Bi5O8SSb [P1, no. 1] by optPBE-vdW (remark: doubtful) => CBM effective mass 0.46 mₑ